DFT results

At the GGA-PBEsol level, Y2ScAlO6 (C2/m) (remark: doubtful: the cell and its end members may not have kept one structure) shows an energy relative to the composition-weighted average of YScO₃ and YAlO₃ in their Imma forms of 13.89 meV per atom.